Simulation summary

Within r²SCAN on HSE06 geometries, the complex formed by a Mg substitutional on Al and a Hf substitutional on Al in corundum (alumina) (charge -1, spin 1/2, about C3 symmetry, nucleus: Al with 6 O at 1.85 to 1.98 Å, 5.07 Å from the atom with the most spin, mean of 3 alike) (remark: the isotropic part lacks core polarization) is found to have an a_iso(²⁷Al) of 5.40 MHz and an axial part b of the aluminum-27 hyperfine interaction (A∥ = A_iso + 2b) of 0.31 MHz.

Within r²SCAN on HSE06 geometries, the complex formed by a Zr substitutional on Al and a Ca substitutional on Al in wurtzite aluminum nitride in P6_3mc (charge +1, spin 1/2, about C1 symmetry, nucleus: Al with 4 N at 1.86 to 1.94 Å, 1.94 Å from the atom with the most spin) (remark: the isotropic part lacks core polarization) is found to have an a_iso(²⁷Al) of -20.0 MHz and an axial part b of the aluminum-27 hyperfine interaction (A∥ = A_iso + 2b) of 0.66 MHz.